At the r2SCAN+rVV10 level, antipolar Pbca-Hf0.25Zr0.75O2 with 3.12% of the host cations replaced by germanium (fully relaxed Zr24Hf7GeO64 supercell, one special quasi-random structure) shows an effective coordination number of Ge of 5.8, a mean bond length of Ge of 1.956 Å, an effective coordination number of Zr of 6.8, a mean bond length of Zr of 2.147 Å, an effective coordination number of Hf of 6.8 and a mean bond length of Hf of 2.136 Å.